Simulation summary

- SiH3SiH2SiH2 adsorbed on Si-terminated C54-TiSi2(111) precovered with 3.9 (Cp) per nm², 1.82 nm² of surface per periodic cell: rev-vdW-DF2 (remark: an adsorbed state may be short-lived; the layer has a lower arrangement that the search missed) shortest bond between an Si atom of the adsorbate and an Si atom of the surface 2.29 Å, shortest adsorbate-to-substrate Si–Ti bond distance 2.92 Å, shortest adsorbate-to-substrate H–Ti bond distance 1.96 Å, longest Si-H bond length in the adsorbate 1.59 Å, largest Si-Si bond length inside the adsorbate 2.37 Å